{"compound": "m-hafnia", "system": "Co interstitial defect, net spin 1 μB at charge -2 and 0 μB at charge -3", "method": "DD-r²SCAN", "remark": "one charge is never the lowest (negative U); may be a broken-symmetry spin state", "(3-/2-) defect level above the top of the valence band [eV]": 5.99, "(3-/2-) defect level below the bottom of the conduction band [eV]": 0.59}